Calculations on a Li3Sb(111)/Ca2Ge(001) stack with r²SCAN+rVV10 yield a work of separation of 1.13 J/m², a shortest distance across of 2.59 Å and an interface dipole of 0.0747 eV.
Calculations on an Au(001)/BaO-terminated BaZrO3(001) stack with r²SCAN+rVV10 (remark: this method failed a lab check: a work of adhesion's change between two substrates) yield a work of separation of 0.900 J/m², a work of adhesion (at most twice the metal's surface energy) of 0.902 J/m² and a contact angle of 111 degrees.
Calculations on a TaS2(0001)/PdCu3(111) stack with r²SCAN+rVV10 yield a work of separation of 1.61 J/m², a shortest distance across of 2.22 Å and a contact potential of 1.26 eV.
With r²SCAN+rVV10, we obtain for a Pd3P2S8(0001)/InN(10-10) stack a work of separation of 0.272 J/m², a shortest distance across of 2.65 Å and an interface dipole of -0.303 eV.
With r²SCAN+rVV10, we obtain for an AlN(10-10)/B6O(10-11) stack, fit 2 a work of separation of 2.69 J/m², a shortest distance across of 1.59 Å and an interface dipole of -1.22 eV.
Calculations on a ZnGeP2(110)/InTaO4(110) stack with r²SCAN+rVV10 yield a work of separation of 1.45 J/m², a shortest distance across of 1.86 Å and an interface dipole of 0.253 eV.
With r²SCAN+rVV10, we obtain for a Mg(0001)/BaNb7O9(001) stack a work of separation of 1.05 J/m², a shortest distance across of 2.11 Å and a contact potential of 0.806 eV.
With r²SCAN+rVV10, we obtain for F-43m InP(111)A on P63mc CdS(0001)B, fit 2 a work of separation of 1.90 J/m², a shortest distance across of 2.46 Å and an interface dipole of -0.894 eV.
With r²SCAN+rVV10, we obtain for Fm-3m SrS(100) on P63mc CdS(10-10) a work of separation of 0.525 J/m², a shortest distance across of 2.66 Å and an interface dipole of -1.66 eV.
Calculations on Fm-3m LiCl(100) on R-3m NaErS2(10-14) with r²SCAN+rVV10 yield a work of separation of 0.338 J/m², a shortest distance across of 2.47 Å and an interface dipole of -0.258 eV.
Calculations on a BaF2(110)/LiO(11-20) stack with r²SCAN+rVV10 yield a work of separation of 1.06 J/m², a shortest distance across of 1.83 Å and an interface dipole of -1.25 eV.
Calculations on a NaBr(110)/CdSnAs2(110) stack, fit 2 with r²SCAN+rVV10 yield a work of separation of 0.559 J/m², a shortest distance across of 2.84 Å and an interface dipole of -0.861 eV.
With r²SCAN+rVV10, we obtain for a WB2(0001)/4H SiC(10-10) stack, fit 3 (remark: this method failed a lab check: work of separation) a work of separation of 4.27 J/m².
Calculations on a cubic CdS(110)/ScAlO3(100) stack with r²SCAN+rVV10 yield a work of separation of 0.693 J/m², a shortest distance across of 2.18 Å and an interface dipole of 0.752 eV.
With r²SCAN+rVV10, we obtain for a ScBO3(10-11)/Te2O5(001) stack a work of separation of 1.33 J/m², a shortest distance across of 1.90 Å and an interface dipole of -0.574 eV.
Calculations on a HfN(100)/Hf(10-10) stack with r²SCAN+rVV10 yield a work of separation of 3.60 J/m², a shortest distance across of 2.25 Å and a contact potential of -1.70 eV.